Simulation summary

[r²SCAN+rVV10] initially bare bixbyite-type In2O3(111) after O → 2 F exchange at 10.1 O sites per nm², 1.78 nm² surface cell (remark: a rebuilt layer, which a real surface needn't reach; from a provisional projection): mean ICOHP of the intact back bonds to O before the modification (surface In bonded to 2 F of the added atoms) = -3.55 eV, mean ICOHP of the intact back bonds to O after the modification (surface In bonded to 2 F of the added atoms) = -3.57 eV
[B2GP-PLYP-D3(BJ)//ωB97X-D3(BJ)] gas-phase dissociative electron attachment e⁻ + TeH(iPr) → Te(iPr)⁻ + H (remark: not checked against measurements): thermochemical threshold energy at 0 K = 0.92 eV
[CCSD(T)//ωB97X-D3(BJ)] the gas-phase dissociative ionization e⁻ + SH(NEtMe) → SH⁺ + NEtMe + 2 e⁻ (remark: not checked against measurements): thermochemical threshold energy at 0 K = 12.85 eV
[r²SCAN-D4//ωB97X-D3(BJ)] gas-phase dissociation Hf(NMe2)(OH)2 → Hf(NMe2)(OH) + OH (remark: not checked against measurements): bond dissociation energy at 0 K = 5.85 eV
[detailed balance with unit sticking on r²SCAN+rVV10//rev-vdW-DF2] adsorbed C2H4 on silicon-terminated MoSi2(10-11) (hexagonal polymorph) (remark: the same calculation in rev-vdW-DF2 missed its lab check on binding energies): log10 of the desorption rate constant in s⁻¹ (200 °C) = -0.2, log10 of the desorption rate constant in s⁻¹ (300 °C) = 2.7, log10 of the desorption rate constant in s⁻¹ (400 °C) = 4.8
[harmonic transition-state theory on RPBE//rev-vdW-DF2] elementary step SiClCH3* + * → CH3* + SiCl* on tetragonal WSi2(112) with Si termination (remark: the surface itself rearranges; a much lower path may exist): log10 of the forward rate constant in s⁻¹ (200 °C) = -1.2, log10 of the forward rate constant in s⁻¹ (300 °C) = 1.2, log10 of the forward rate constant in s⁻¹ (400 °C) = 2.9, log10 of the backward rate constant in s⁻¹ (300 °C, per site at unit coverages) = -1.1
[HSE06 ΔSCF on r²SCAN+rVV10 geometries] hydroxylated (-111) surface of monoclinic HfO2 with 2.3 terminal and 2.3 bridging OH groups per nm², C atom (bonded to H, N and C; one of 2 alike) of intact adsorbed pyridine, surface coverage 0.76 nm⁻² (remark: not checked against measurements): core-level C 1s binding-energy shift (relative to C bonded to H, N and C in gaseous pyridine) = 0.06 eV
[DD-PBE0 + transition-state theory with r²SCAN prefactors] H interstitial in an amorphous Ga-Zn mixed oxide (Ga:Zn = 1:1 by moles of metal), N = 162 atoms, sample 7 (remark: a learned potential made the glass; the activation energy is too high, to judge by measurements): log10 of the defect's diffusivity in cm²/s (charge +1, at 100 °C) = -19.2, log10 of the defect's diffusivity in cm²/s (charge +1, at 200 °C) = -15.4, log10 of the defect's diffusivity in cm²/s (charge +1, at 300 °C) = -12.9, log10 of the defect's diffusivity in cm²/s (charge +1, at 400 °C) = -11.2